At the DFT-LDA level, B3PAsSb in Imm2, no. 44 shows an atomic volume of 13.9 Å³ per atom.

According to GGA-PBE, SnGaNb6 in Pm-3, no. 200 has a ρ_calc of 8.533 g/cm³, a ⟨dNN⟩ of 2.651 angstrom, a lattice constant a of 5.255 angstrom and an average distance from the Ga site to its 12 nearest neighbors of 2.922 angstrom.

At the GGA-PBEsol level, Sn4Pb in I-4m2, no. 119 (remark: doubtful) shows a density of states within about 0.2 eV of the Fermi energy of 0.130 states/eV per atom.

According to DFT-LDA, ZnSn2O3 in Cmme, no. 67 has a minimum optical phonon frequency ω_min at the Γ point (imaginary modes negative) of 27.48 cm^-1.